Calculated properties

The (110) surface of KAg3Se2 (C2/m) (8.5 Å film) was studied in SCAN, where its ionisation energy equals 5.20 eV.